Simulation summary

fluorinated (111) facet of bixbyite Y₂O₃ carrying 3.1 F per square nanometre, reaction YCl* + F* + SiCl4(g) → YCl2* + SiFCl3(g) at a top Y atom (originally bonded to 3 O and 3 F), A = 1.94 nm² per surface cell / ωB97M-V//r2SCAN+rVV10 (remark: not checked against measurements; a state may be metastable) / reaction energy of the ligand's uptake: -0.48 eV
the gas-phase dissociation HfCl4 → HfCl3 + Cl / r2SCAN-D4//ωB97X-D3(BJ) (remark: not checked against measurements) / bond dissociation energy at 0 K: 5.24 eV
InGaZnO₄ (amorphous, low density, 5.24 g/cm³), metal with a share of the trapped electrons at interstitial H (charge -1; with two electrons trapped on metals) / LAK ΔSCF on r2SCAN geometries (remark: not checked against measurements; a learned potential made the glass; some sites may ionize in a larger cell; most sites include a lasting rearrangement of the glass; most sites are probably less stable than at charge +1) / scatter (1σ) of the core-level Zn 2p binding-energy shift (over 4 sites where that is Zn): 0.36 eV
Rh (Fm-3m), [111] compression with full transverse and shear relaxation / DFT-PBEsol (remark: past the first instability in r2SCAN) / true compressive stress (at 18% compressive strain): 61.1 GPa
4H-SiC (P6₃mc), nickel interstitial defect (Niᵢ), 4H polytype, charge +2, spin 1, about C3v symmetry, nucleus: Si with 4 C at 1.79 to 1.98 Å and 1 Ni at 2.15 Å, 2.15 Å from the atom with the most spin, mean of 3 alike / DFT-HSE06 (remark: the isotropic part lacks core polarization) / principal ²⁹Si hyperfine value (smallest in size): 0.64 MHz / principal ²⁹Si hyperfine value (middle in size): 1.18 MHz / principal ²⁹Si hyperfine value (largest in size): 3.26 MHz
the gas-phase reaction Ca(C5Me5)2 → Ca(C5Me5) + C5Me5 / ωB97M-V//PBE0-D3(BJ) (remark: not checked against measurements) / bond dissociation enthalpy at 298 K: 354.2 kJ/mol / Gibbs energy of reaction at 298 K and 1 bar: 293 kJ/mol / Gibbs energy of reaction at 500 K and 1 bar: 248 kJ/mol / Gibbs energy of reaction at 700 K and 1 bar: 203 kJ/mol
amorphous Si₃N₄ with surface densities of 4.3 NH₂ and 4.3 NH per nm², reaction [C5H7O2]* + MoOF4 → F* + [C5H7O2]MoOF3 at a full inhibitor layer of acetylacetone (enol) (bound by Hacac + NH2* → C5H7O2* + NH3; 3.4 per nm²), less one molecule per cell,, slab cell with a surface area of 1.16 nm² / optB88-vdW//r2SCAN+rVV10 (remark: not checked against measurements; its edge-sharing tetrahedra may be unusually reactive; one patch of a glass that a learned potential made; the slab has a lower form) / reaction energy (from the separated reactants to the adsorbed products): -0.59 eV / reaction energy (from the separated reactants to the separated products): -0.56 eV
B4-type GaN with 25% of its cation sites occupied by Sc, columnar dopant ordering along the c axis, no external stress, supercell composition Ga₃₆Sc₁₂N₄₈ / r2SCAN+rVV10 / volume per cation site: 24.00 Å³ / c/a ratio: 1.589 / mean internal parameter u: 0.3835
rutile TiO₂ with 4 Ti replaced by Hf in a supercell of 8 formula units, one stress-free SQS cell, Cm symmetry, axes of ideal rutile with a ≤ b, monodomain, T = 0 K, fixed strain / DFT-PBEsol (remark: the same calculation in r2SCAN+rVV10 missed its lab check; the cell is polar, so this may be a frozen ferroelectric's response; undoped rutile TiO2 comes out much too soft) / lowest principal static permittivity: 36.5 / middle principal static permittivity: 79.7 / highest principal static permittivity: 122
TiN(111) covered by 2/3 ML O + 1/3 ML OH, both on the N sites that continue the bulk lattice, C atom (in CH3O3S, which has no bond to the surface; bonded to 3 H and S) of reacted MeSO3H (split into CH3O3S (with no bond to the surface) and H (on O)), at a coverage of 1.08/nm² / r2SCAN on r2SCAN+rVV10 geometries (remark: an idealized termination; other products may be lower; the hole is probably overscreened in this small cell; a charge-transfer final state, so the main line may lie higher) / Bader charge of C (with the core hole, counting its charge): -1.27 e / adsorbate's gain of Bader electrons with the core hole (which overstates the charge transfer): 0.51
decomposition of adsorbed HCN to adsorbed CH and adsorbed N on silicon-terminated tetragonal MoSi₂(112) with 16.9 extra silicon atoms preadsorbed per square nanometer, lateral cell area: 1.24 nm² / RPBE//rev-vdW-DF2 (remark: the surface itself rearranges; the layer rearranges into a lower form than its reference; the layer has a lower arrangement that the search missed; the barrier may be too high, as the path starts above the reactants' lowest state; counts from the reactant's rearranged layer; the top may be too high, as its layer is in a higher form than the reactant's) / activation barrier from the adsorbed reactant: 1.32 eV / reverse activation barrier from the separately adsorbed products: 1.48 eV
GaN (P63mc), Fe on Ga's site at the I1 stacking fault on (0001), charge 0 / DFT-r2SCAN (remark: not checked against measurements) / segregation energy (on the site nearest the fault plane, negative if bound): 0.002 eV / segregation energy (on the lowest site near the fault, negative if bound): -0.005 eV / change in the fault energy per 1% of sites (estimated for a dilute random solution): 0.0 mJ/m²